[RPBE] VFe3Al2(11-20) surface (P-3m1): adsorption energy of atomic carbon at the GGA-RPBE level = 1.37 eV, adsorption energy of atomic oxygen at the GGA-RPBE level = -1.33 eV, RPBE adsorption energy difference E_ads(C) − E_ads(O) = 2.71 eV
[the study of doping limits (r2SCAN+rVV10, against HSE06's band edges)] Rb2TeSe4 (C2/m): p-type doping limit above the VBM = -0.31 eV
[r2SCAN meta-GGA] Fe2CoPt5 (Pbam): formation energy of the most stable exchange antisite pair = 0.13 eV
[r2SCAN+rVV10] RaAu2Bi4(110) surface (P4_2/mnm): work function Φ = 4.15 eV
[r2SCAN meta-GGA] V6NiGe (Pm-3): modulus of rigidity = 97 GPa, elastic modulus (E) = 251 GPa
[r2SCAN meta-GGA] Sc3Bi2Te (P63/mmc): area-averaged γ of the equilibrium crystal shape (ECS) = 0.697 J m-2, percentage of total facet area from the dominant form in the equilibrium morphology = 52 %, particle flatness (Wulff model) = 1, elongation of the Wulff polyhedron = 1.28, sphericity of the Wulff shape = 0.93, ΔE_f (5 nm particle) = -0.863 eV per atom
[HSE06 hybrid DFT] LuGa(BO3)2 (R-3): calculated bandgap = 6.88 eV
[r2SCAN meta-GGA] BaRhBi (Pnma): magnetization M = 0.00 μB per atom
[r2SCAN meta-GGA] CaSc8In23 (P4/mmm): magnetization M = 0.00 μB per atom
[r2SCAN meta-GGA] AgMg3O4 (Pm-3m): volumetric mass density = 4.96 g cm⁻³, formation energy with respect to competing phases = 110 meV/atom, crystal binding energy relative to isolated atoms = 4.58 eV per atom, DOS at E_F = 0.12 per eV per atom
[r2SCAN+rVV10] Nb (Im-3m): bulk modulus = 179 GPa; vs lab value: bulk modulus = 171 GPa (isothermal, diamond anvil cell XRD)
[the study of adsorption in HSE06 (starting from r2SCAN's structures)] CsAgO(110) surface (I4/mmm): ΔE_ads(CO) at the HSE06 level = -1.69 eV
[r2SCAN+rVV10] WTeSe (C2/m): modulus of rigidity = 25 GPa, elastic modulus (E) = 63 GPa
[r2SCAN+U+rVV10] serpentine Ni3Ge2O5(OH)4 (P31m): enthalpy of formation = -1.44 eV per atom
[r2SCAN+rVV10] C4S2F12(10-4) surface (P2_1/c): surface energy γ = 0.14 J m-2
[r2SCAN+rVV10] GdTe3 (Cmcm): volumetric mass density = 7.40 g cm⁻³, formation energy with respect to competing phases = -19 meV/atom, crystal binding energy relative to isolated atoms = 4.04 eV per atom, DOS at E_F = 0.20 per eV per atom